initially bare Si-Co-Si-trilayer-terminated CoSi2(111) after adsorption of 12.8 S per nm², lateral cell area of 1.10 nm² by r²SCAN+rVV10 (remark: a rebuilt layer, which a real surface needn't reach; from a provisional projection) → initial mean ICOHP of intact Co–Si backbonds, surface Co later bonded to 2 added S -1.96 eV, post-modification mean ICOHP of surviving back bonds to Si at surface Co bonded to 2 added S -1.85 eV